First-principles data

1. Ga₃AlPAs₃ (Amm2), +1.5% equibiaxial strain in (001), other strain components zero: HSE06 theoretical E_g^dir 1.489 eV, strain energy E_s 5.327 meV atom⁻¹, mean in-plane stress (negative in compression) 2.470 GPa
2. Mg₄O₃S (I-42m), at 12 GPa: PBEsol theoretical E_g^dir 3.782 eV